Computed values

1. bare TiN(100), reaction PhNMe2 → C8H10N* + H* (by C-H scission, on the surface's metal atoms; PhNMe2 = N,N-dimethylaniline), 1.16 nm² cell: r2SCAN+rVV10 Bader charge of the reacting Ti atom at the transition state 1.84 e, Bader charge of the reacting C atom at the transition state -0.24 e, Bader charge of the reacting H atom at the transition state -0.27 e
2. clean TiO₂ anatase (101), etch step PF3(g) → F (on 1 Ti) + PF2 (on 1 O and 1 Ti) (PF3 breaking its P-F bond), 1.16 nm² cell: r2SCAN+rVV10 (remark: charges from the smooth valence density) Bader charge of the reacting Ti atom at the transition state 2.36 e, Bader charge of the reacting O atom at the transition state -1.20 e, Bader charge of the reacting P atom at the transition state 2.29 e, Bader charge of the reacting F atom at the transition state -0.73 e
3. pristine tetragonal SrTiO₃(001) with TiO₂ termination, etch step CH3Cl(g) → CH3 (on 1 O) + Cl (on 1 Ti) (CH3Cl breaking its C-Cl bond), 1.21 nm² cell: r2SCAN+rVV10 Bader charge of the reacting Ti atom at the transition state 2.30 e, Bader charge of the reacting O atom at the transition state -1.24 e, Bader charge of the reacting C atom at the transition state 0.12 e, Bader charge of the reacting Cl atom at the transition state -0.54 e
4. β-Si₃N₄(0001) terminated with 6.0 NH₂ and 6.0 NH groups per nm², reaction N-Ti(NMe2)3* + NH3 → N-Ti(NH2)(NMe2)2* + HNMe2 (co-reactant's ligand exchange; following N-H* + Ti(NMe2)4 → N-Ti(NMe2)3* + HNMe2; the grafted Ti is bonded to one NH of the surface), 1.50 nm² cell: r2SCAN+rVV10 Bader charge of the reacting Ti atom at the transition state 2.13 e, Bader charge of the reacting H atom at the transition state 0.49 e
5. pristine C54-TiSi₂(001), reaction EtOH → OEt* + H* (by O-H scission; EtOH = ethanol), 1.57 nm² cell: r2SCAN+rVV10 (remark: the slab has a lower form) Bader charge of the reacting Ti atom at the transition state 1.43 e, Bader charge of the reacting Si atom at the transition state -0.47 e, Bader charge of the reacting O atom at the transition state -1.14 e, Bader charge of the reacting H atom at the transition state 0.12 e
6. bare ruthenium(0001), reaction TiBr4 → TiBr3* + Br*, 1.01 nm² cell: r2SCAN+rVV10 (remark: other bonds change too) Bader charge of the reacting Ti atom at the transition state 1.48 e, Bader charge of the reacting Br atom at the transition state -0.46 e